Computed values

Ru2Al3 (I4/mmm), Fe diffusion via vacancies, substituting for Al, as a complex with a vacant Al site; r2SCAN (remark: this method missed its lab check; an upper bound); extrinsic diffusion activation energy (fixed vacancy concentration): 0.83 eV
IrSi (Pnma), Os diffusion via vacancies, Ir sublattice, paired with V_Ir, lattice parameters b < a < c; PBEsol on r²SCAN geometries (remark: the same calculation in r2SCAN missed its lab check; an upper bound); extrinsic diffusion activation energy (fixed vacancy concentration): 3.06 eV